First-principles data

rocksalt tantalum monocarbide (space group Fm-3m, #225) was studied in anisotropic Eliashberg theory in r²SCAN, where its anisotropic Eliashberg Tc (r2SCAN) equals 11.7 K. As measured, it has a superconducting temperature of 10 K (face-centred cubic).

SrLaRh4 (space group F-43m, #216) was studied in anisotropic Eliashberg theory in r²SCAN, where its anisotropic Eliashberg Tc (r2SCAN) equals 0.8 K.

Within anisotropic Eliashberg theory in r²SCAN, YScB4C4 (space group P4/m, #83) is found to have an anisotropic Eliashberg Tc (r2SCAN) of 2.8 K.

AuCu3-type LuGa3 was studied in anisotropic Eliashberg theory in r²SCAN, where its anisotropic Eliashberg Tc (r2SCAN) equals 2.3 K. As measured, LuGa3 (Pm-3m) has a superconducting temperature of 2.3 K.

Within anisotropic Eliashberg theory in r²SCAN, TiCu2Zn (space group Fm-3m, #225) is found to have an anisotropic Eliashberg Tc (r2SCAN) of 0.0 K.

Within anisotropic Eliashberg theory in r²SCAN, Tb3As2S (space group Immm, #71) is found to have an anisotropic Eliashberg Tc (r2SCAN) of 0.0 K.

Within anisotropic Eliashberg theory in r²SCAN, TbSc4S5 (space group I4/m, #87) is found to have an anisotropic Eliashberg Tc (r2SCAN) of 9.8 K.

RuZn3 (space group P63/mmc) was studied in anisotropic Eliashberg theory in r²SCAN, where its anisotropic Eliashberg Tc (r2SCAN) equals 0.8 K.

Within anisotropic Eliashberg theory in r²SCAN, LaTh2 (space group I4/mmm, #139) is found to have an anisotropic Eliashberg Tc (r2SCAN) of 9.8 K.

Within anisotropic Eliashberg theory in r²SCAN, ScMo2B6 (space group R-3m, #166) is found to have an anisotropic Eliashberg Tc (r2SCAN) of 7.5 K.

NaSrPt2H6 (space group P4/mmm, #123) was studied in anisotropic Eliashberg theory in r²SCAN, where its anisotropic Eliashberg Tc (r2SCAN) equals 15.7 K.

Within anisotropic Eliashberg theory in r²SCAN, Ag3O (space group P-31m, #162) is found to have an anisotropic Eliashberg Tc (r2SCAN) of 0.0 K.

Within anisotropic Eliashberg theory in r²SCAN, AcRu2In2B (space group P4/mmm, #123) is found to have an anisotropic Eliashberg Tc (r2SCAN) of 0.0 K.

Within anisotropic Eliashberg theory in r²SCAN, Th4Si3Te2 (space group P-3m1, #164) is found to have an anisotropic Eliashberg Tc (r2SCAN) of 0.0 K.

Within anisotropic Eliashberg theory in r²SCAN, SrPt3P (space group P4mm, #99) is found to have an anisotropic Eliashberg Tc (r2SCAN) of 8.3 K. When SrPt3P (antiperovskite-based tetragonal, P4/nmm) is measured, the superconducting temperature is 8.4 K.

KNb2B2O2 (space group R-3m, #166) was studied in anisotropic Eliashberg theory in r²SCAN, where its anisotropic Eliashberg Tc (r2SCAN) equals 0.2 K.

Within anisotropic Eliashberg theory in r²SCAN, ScAu2 (space group I4/mmm) is found to have an anisotropic Eliashberg Tc (r2SCAN) of 0.0 K.

Pt5HgSi (space group P4/mmm, #123) was studied in anisotropic Eliashberg theory in r²SCAN, where its anisotropic Eliashberg Tc (r2SCAN) equals 0.6 K.

Within anisotropic Eliashberg theory in r²SCAN, LaCuAl4Si2 (space group P4/mmm) is found to have an anisotropic Eliashberg Tc (r2SCAN) of 2.1 K.

LuRu2Si2 (space group I4/mmm, #139) was studied in anisotropic Eliashberg theory in r²SCAN, where its anisotropic Eliashberg Tc (r2SCAN) equals 0.0 K.

Pd2CuH2 (space group I4/mmm, #139) was studied in anisotropic Eliashberg theory in r²SCAN, where its anisotropic Eliashberg Tc (r2SCAN) equals 6.6 K.

Within anisotropic Eliashberg theory in r²SCAN, LiAu2Sn (space group Pmmn, #59) is found to have an anisotropic Eliashberg Tc (r2SCAN) of 0.7 K.

L12 yttrium trialuminide was studied in anisotropic Eliashberg theory in r²SCAN, where its anisotropic Eliashberg Tc (r2SCAN) equals 0.0 K.

Within anisotropic Eliashberg theory in r²SCAN, LaAgCd (space group P-62m) is found to have an anisotropic Eliashberg Tc (r2SCAN) of 3.5 K.